DFT results

| Crystal | Space group | System | Theory | Cell volume per atom [Å³/atom] |
|---|---|---|---|---|
| hexagonal CuV3Ta2 | P6_3/mmc | - | DFT-PBE | 14.8 |
| orthorhombic Ti3HfO8 | C222 | (010) biaxial strain, ε = +1.5% | MACE-MPA-0+D3(BJ) (machine-learned potential) | 12.3 |